DFT results

orthorhombic Na2AuSb (Cmcm), temperature: 600, bands: hse06, doping: 19 by Boltzmann transport at a constant relaxation time (r2SCAN's bands fitted to HSE06's, with spin-orbit coupling) => Seebeck coefficient with 10¹⁹ holes per cm³ at 600 K from the bands alone 380 μV/K, conductivity mass with 10¹⁹ holes per cm³ at 600 K 0.49 mₑ, complexity factor with 10¹⁹ holes per cm³ at 600 K 2.8, peak power factor with holes at 600 K for 10 fs 65.4 μW/(cm K²), peak power factor with holes at 600 K for 10 fs along the best axis 131.1 μW/(cm K²), ratio of the best axis's peak power factor with holes at 600 K to the worst axis's at that doping 37.6
tetragonal MgCdGe2P4 (I-4), temperature: 600, bands: hse06, doping: 19 by Boltzmann transport at a constant relaxation time (r2SCAN's bands fitted to HSE06's, with spin-orbit coupling) => Seebeck coefficient with 10¹⁹ holes per cm³ at 600 K from the bands alone 410 μV/K, conductivity mass with 10¹⁹ holes per cm³ at 600 K 0.58 mₑ, complexity factor with 10¹⁹ holes per cm³ at 600 K 3.0, peak power factor with holes at 600 K for 10 fs 41.7 μW/(cm K²), peak power factor with holes at 600 K for 10 fs along the best axis 44.7 μW/(cm K²), ratio of the best axis's peak power factor with holes at 600 K to the worst axis's at that doping 1.1
monoclinic Cu2HgSiSe2S2 (C2), temperature: 600, bands: hse06, doping: 19 by Boltzmann transport at a constant relaxation time (r2SCAN's bands fitted to HSE06's, with spin-orbit coupling) => Seebeck coefficient with 10¹⁹ holes per cm³ at 600 K from the bands alone 419 μV/K, conductivity mass with 10¹⁹ holes per cm³ at 600 K 0.66 mₑ, complexity factor with 10¹⁹ holes per cm³ at 600 K 2.8, peak power factor with holes at 600 K for 10 fs 48.4 μW/(cm K²), peak power factor with holes at 600 K for 10 fs along the best axis 59.5 μW/(cm K²), ratio of the best axis's peak power factor with holes at 600 K to the worst axis's at that doping 1.5
orthorhombic InAsSe (Pnma), temperature: 600, bands: hse06, doping: 19 by Boltzmann transport at a constant relaxation time (r2SCAN's bands fitted to HSE06's, with spin-orbit coupling) => Seebeck coefficient with 10¹⁹ holes per cm³ at 600 K from the bands alone 435 μV/K, conductivity mass with 10¹⁹ holes per cm³ at 600 K 0.72 mₑ, complexity factor with 10¹⁹ holes per cm³ at 600 K 2.9, peak power factor with holes at 600 K for 10 fs 28.3 μW/(cm K²), peak power factor with holes at 600 K for 10 fs along the best axis 52.9 μW/(cm K²), ratio of the best axis's peak power factor with holes at 600 K to the worst axis's at that doping 6.2